Calculated properties

When FeRuAl2 (P4/mmm) is calculated with DFT (r2SCAN), the log moment slope with log volume is 1.31 and the hydrostatic bulk modulus is 176 GPa. We ran DFT (r2SCAN) on Y2Co2SnSiC (Cm) and found that its log moment slope with log volume is 3.13 and its hydrostatic bulk modulus is 110 GPa. We ran DFT (r2SCAN) on B2 NiZn and found that its log moment slope with log volume is 2.46 and its hydrostatic bulk modulus is 169 GPa. When Mo4Fe2C (Fd-3m) is calculated with DFT (r2SCAN), the log moment slope with log volume is 1.55 and the hydrostatic bulk modulus is 258 GPa. When CoSn4 (P4/mmm) is calculated with DFT (r2SCAN), the log moment slope with log volume is 5.17 and the hydrostatic bulk modulus is 66.0 GPa. We ran r2SCAN+rVV10 on CrTi4Te8 (C2/m) and found that its log moment slope with log volume is 0.49 and its hydrostatic bulk modulus is 44.2 GPa. We ran DFT (r2SCAN) on TiNbGe (P4/nmm) and found that its log moment slope with log volume is 2.91 and its hydrostatic bulk modulus is 162 GPa. We ran DFT (r2SCAN) on La2Y2Ge2O (I4/mmm) and found that its log moment slope with log volume is 1.98 and its hydrostatic bulk modulus is 75.0 GPa.